## adsorbate-free Ru(0001) against model SiOCH (methylated a-SiO<sub>2</sub>, 2.8 Si-bound CH<sub>3</sub> and 1.4 OH per square nanometre), initial uptake of tricarbonyl(trimethylenemethane)ruthenium after the inhibitor 1,2,4-triazole (100 Pa; a layer with a one-molecule gap in each cell wherever it stays), p<sub>precursor</sub> = 10 Pa
transition-state theory on r²SCAN+rVV10 (no better than guessing on published processes) results
remark: this method missed its lab check on sticking probabilities; first steps on ideal surfaces, not a film's selectivity; one patch of a glass that a learned potential made; the slab may have a lower form; this approach missed its lab check on selectivity; uptake on Ru(0001) is rough; uptake on SiOCH may be too low
base-10 logarithm of the uptake rate on Ru(0001) relative to SiOCH at 150 °C: 11.0